| compound | space group | case | functional | remark | specific surface energy [J/m²] |
|---|---|---|---|---|---|
| (001)-oriented tetragonal FeLaSi surface | P4/nmm, #129 | - | r2SCAN | - | 0.5 |
| La2NiZn | P21/m | (100) surface, no spin | r²SCAN+rVV10 | - | 0.8 |
| (111)-oriented cubic In3Nb13 surface | Fm-3, #202 | - | r2SCAN | - | 2.1 |
| (311)-oriented orthorhombic MnO6Sn2 surface | Pbcn, #60 | - | r2SCAN | - | 1.5 |
| (010)-oriented orthorhombic HgLiMg3 surface | Cmcm, #63 | - | r2SCAN | - | 0.8 |
| (100)-oriented monoclinic Bi4La2O9 surface | C2, #5 | - | r2SCAN | may be polar | 0.6 |
| (2-1-13)-oriented rhombohedral Ag3SnTe3 surface | R-3, #148 | - | r2SCAN | - | 0.2 |
| Hf4TiN5 | R-3m | (10-17) surface | r2SCAN | - | 1.8 |
| (103)-oriented tetragonal As4CaGa2Sn surface | I-42m, #121 | - | r²SCAN+rVV10 | - | 0.6 |
| (21-34)-oriented rhombohedral Bi3ScSe6 surface | R-3, #148 | - | r²SCAN+rVV10 | - | 0.5 |
| BaCu3Se3 | Immm | (001) surface | r2SCAN | - | 0.4 |
| (210)-oriented orthorhombic K2Se4W surface | Pnma, #62 | - | r²SCAN+rVV10 | - | 0.2 |
| (120)-oriented AlO3Sc perovskite surface | Pnma, #62 | - | r2SCAN | - | 1.9 |
| (0001)-oriented hexagonal KPZn surface | P6_3/mmc, #194 | - | r2SCAN | - | 0.5 |
| (110)-oriented orthorhombic CaN8Si6 surface | Imm2, #44 | - | r2SCAN | may be polar | 2.4 |
| Ag3Sb | Pmmn | (100) surface | r2SCAN | - | 0.6 |